First-principles data

r²SCAN predicts that MnTiSb$_{2}$ in P$\bar{3}$m1 (on the lattice of MnHfSb2) has a magnetic moment of 1.17 μB per atom.
DFT-LDA predicts that HfSnO4 in P-4m2 has a calculated band gap of 1.90 eV.
PET-MAD-S 1.6 (machine-learned potential) gives Cd2ZnSb2 in P3m1 (on the lattice of Mg2ZnSb2) a single-crystal elastic constant C44 of 11.60 GPa, a Poisson's ratio (Hill) of 0.389, an isotropic aggregate V$_{P}$ of 3.329 km s⁻¹, a polycrystalline shear wave velocity of 1.421 km s⁻¹ and a Debye temperature derived from elastic moduli of 164.2 K.
GGA-PBEsol predicts that Ta$_{2}$Co$_{3}$NiSi$_{4}$ in C222 (remark: without LO-TO splitting) has a highest Γ-point phonon frequency of 567 cm⁻¹.
rVV10 gives C$_{10}$H$_{6}$Cl$_{2}$N$_{2}$S$_{2}$ in P$\bar{1}$ an electron effective mass m* of 0.87 m₀.
sX-LDA gives Pd2Pt2Al in I4/mmm a near-Fermi-level density of states (DOS, window half-width ≈ 0.2 eV) of 0.400 states/eV per atom.
GGA-PBEsol gives Ru$_{4}$AgGa$_{5}$ in P4/mmm a cell volume per atom of 13.9 Å³/atom.
PET-OMat-S (machine-learned potential) gives VPbGe in P3$_{1}$12 a shear modulus (VRH average) of 26.46 GPa, a VRH-averaged elastic modulus E of 67.73 GPa, a single-crystal elastic constant C11 of 62.13 GPa, a single-crystal elastic constant C12 of 22.65 GPa, a single-crystal elastic constant C13 of 62.74 GPa and a single-crystal elastic constant C33 of 165.3 GPa.
In the lab, unstrained SiO2 (moganite, C2/c) shows a refractive index of 1.52 (at 589 nm, mean index). r²SCAN predicts that coesite (SiO2) in C2/c (-1% biaxial strain in the (100) plane) has a photon energy at which the absorption coefficient reaches 10 μm⁻¹ of 8.452 eV, a spectral reflectance at 589 nm of 5.184 %, a real part of the complex refractive index at 589 nm of 1.590, a k at 589 nm of 0.000, a real part of the complex refractive index at 193 nm of 1.728 and a k at 193 nm of 0.000.
N12 predicts that ZnY2GeN4 in I-42m has a calculated minimum vertical band gap of 1.870 eV.
rVV10 predicts that C$_{12}$Cl$_{8}$N$_{4}$S$_{2}$ in C2/m has a cell volume per atom of 16.4 Å³/atom.
r²SCAN gives VRh in P4/mmm a near-Fermi-level density of states (DOS, window half-width ≈ 0.2 eV) of 1.037 states/eV per atom, an average Fermi velocity of 4.554 10⁵ m/s, a shear modulus (VRH average) of 100.5 GPa, a VRH-averaged elastic modulus E of 266.4 GPa, a single-crystal elastic constant C11 of 443.6 GPa and a single-crystal elastic constant C12 of 128.8 GPa.